When a single Cu adatom on Ru(0001) with Zr in a quarter of its top layer is calculated with r²SCAN+rVV10 (remark: the added element's arrangement is assumed), the distance to the nearest Ru atom (at the easiest hop's saddle) is 2.32 Å, the height above the clean surface's outermost atom (at the easiest hop's saddle) is 1.74 Å, the Bader charge (at the easiest hop's saddle) is -0.16 e and the magnitude of its Hirshfeld spin moment (at the easiest hop's saddle) is 0.00 μB.
When a free-standing 1.43 nm thick (100) film of Cu [Fm-3m] (8 atomic layers, 300 K, current along [001]) is calculated with RPBE on rescaled r²SCAN geometries (remark: not checked against measurements), the ballistic conductance per width is 18.7 G₀/nm, the ballistic conductance per cross-sectional area is 0.985 ×10¹⁵ S/m², the ratio to the bulk's ballistic conductance per area is 0.937 and the ratio to the bulk's conductivity (at the same constant relaxation time) is 0.893.
When an Al atom (bonded to C and 2 Cl, and to O of the surface) of intact adsorbed AlMeCl2 on surface-hydroxylated (0001) α-Al₂O₃ (areal density of bridging OH = 15.3 nm⁻²) (surface coverage 0.73 nm⁻²) is calculated with PBEsol ΔSCF on r²SCAN+rVV10 geometries (remark: not checked against measurements), the core-level Al 2p3/2 binding-energy shift (relative to Al bonded to C and 2 Cl in gaseous AlMeCl2) is -2.87 eV.
When an In atom (bonded to 5 O at 2.05 to 2.34 Å) in amorphous InGaZnO_x (In/Ga/Zn molar ratio 3/1/2) (quenched structure 5, no defects) is calculated with r²SCAN with semicore states (remark: such values missed their lab check, which had only other elements; a learned potential made the glass), the quadrupole coupling C_Q of ¹¹⁵In is -146 MHz.
We ran HSE06 ΔSCF on r²SCAN+rVV10 geometries on a surface O atom (bonded to 3 Hf, and to Hf of the adsorbate; 1.4 Å below the adsorbate-free surface's top heavy atom) beside reacted HfBr4 (split into Br3Hf (on Hf and O) and Br (on Hf)) on hydroxylated monoclinic HfO₂ (1̄11) facet with 2.3 terminal OH and 2.3 μ-OH groups per nm² (surface coverage 0.76 nm⁻²) (remark: its lab check passed, but had no case like this; other products may be lower) and found that its core-level O 1s binding energy (from the vacuum level of the adsorbate-free surface, calibrated to one measured line) is 535.50 eV and its core-level O 1s binding-energy shift (relative to the substrate's own line) is 0.30 eV.
When the reaction in water in which HO₂⁻ retains its O–O bond while cleaving the Ga–N bond of a Ga(OH)₂(H₂O)-NHGa(OH)₂(H₂O) cluster used to model GaN (explicit solvation by 3 further H2O, 1 mol dm⁻³ etchant, mechanism in which the metal first coordinates the new ligand) is calculated with PBE0-D3(BJ)/SMD//B3LYP-D4 (remark: this method missed its lab check; the change with temperature is unreliable; the metal has fewer neighbors than in many solids, so may react far more easily than its film; the metal may hold too few waters; ωB97M-V's barriers on metals are below measured ones; forms with a further bridge, which can be much lower, were left out), the log10 of the Eyring rate per bond in s⁻¹ (80 °C, 1 mol/L of etchant) is 1.3.
We ran r2SCAN on the oxygen vacancy after N addition in the near-interface region of Al₂O₃ (amorphous) on In₂O₃(001) (bixbyite) (located in bixbyite-type In₂O₃ at a distance of 7.3 Å from interface 1) (remark: one site in one model; shallow levels aren't counted; includes a wider rearrangement of the stack) and found that its stable charge with the Fermi level at the VBM of bixbyite In2O3 is 3 e and its stable charge with the Fermi level at the CBM of bixbyite In2O3 is -1 e.
When the initial uptake of MoCl5 after the inhibitor pyrrole (100 Pa; a full layer wherever it stays) on clean Mo(110) surface versus an a-SiO₂ surface with 4.1 OH groups per nm² (precursor pressure of 10 Pa) is calculated with transition-state theory on r²SCAN+rVV10 (no better than guessing on published processes) (remark: this method missed its lab check on sticking probabilities; first steps on ideal surfaces, not a film's selectivity; one patch of a glass that a learned potential made; the limits are for a further step that takes 1 s or no time; the slab has a lower form; this approach missed its lab check on selectivity; uptake on Mo(110) is rough; uptake on SiO2 is rough), the lower limit of log10 of the uptake rate on Mo(110) over that on SiO2 (550 °C) is -1.8 and the upper limit of log10 of the uptake rate on Mo(110) over that on SiO2 (550 °C) is 2.2.
We ran r2SCAN on an O atom (bonded to 2 In and 1 Zn; 3.66 Å from the defect) at an O vacancy (charge +2; the missing O was bonded to 3 In and 1 Zn; nearest metals Zn at 2.1 Å, In at 2.2 Å, In at 2.3 Å, In at 2.3 Å and Ga at 3.4 Å) in amorphous InGaZnO_x (In/Ga/Zn molar ratio 10/1/1) (remark: not checked against measurements; a learned potential made the glass; without the cell's charged background, about 0.2 eV higher per unit of positive charge; with the core hole its sign may differ) and found that its initial-state O 1s binding-energy shift (relative to its element's mean in the defect-free film) is -0.20 eV and its initial-state O 1s binding-energy shift (relative to the same atom without the defect) is 0.32 eV.
When Si₂H₆/β-Si₃N₄(0001) with 6.0 NH₂ and 6.0 NH per nm² (molecular adsorbate, areal density 0.67 nm⁻²) is calculated with r²SCAN+rVV10 (remark: some Bader basins are ill defined), the net Bader charge on the adsorbate is -0.02 e.
We ran r²SCAN+rVV10 on the polar Pca2₁ phase of HfO₂ with 3.12 cat.% Sr and compensating vacancies on 1.56% of O sites (one Hf₃₁SrO₆₃ quasi-random supercell as a single-domain (111) film, equibiaxial strain of +1%, Voigt axes set with 1 on the long axis and 3 on the polarization vector counted from the fluorite structure) (remark: not checked against measurements) and found that its elastic constant C44 is 91 GPa, its elastic constant C55 is 83 GPa and its elastic constant C66 is 120 GPa.
When a missing oxygen atom neighboring oxygen-site fluorine in zircon-type hafnium silicate (global-minimum configuration found for each charge state) is calculated with HSE06 (remark: not checked against measurements), the change in formation energy at a hydrostatic volume change of -1.5% (charge +3, Fermi level at the valence band top) is 112 meV, the change in formation energy at a hydrostatic volume change of +1.5% (charge +3, Fermi level at the valence band top) is -122 meV, the change in formation energy at -2% biaxial strain in the (001) plane (charge +3, Fermi level at the valence band top) is 164 meV, the change in formation energy at +2% biaxial strain in the (001) plane (charge +3, Fermi level at the valence band top) is -203 meV, the change in formation energy at -1% strain under uniaxial stress along [100] in the most favourable orientation (charge +3, Fermi level at the valence band top) is 2 meV and the change in formation energy at +1% strain under uniaxial stress along [100] in the most favourable orientation (charge +3, Fermi level at the valence band top) is -96 meV.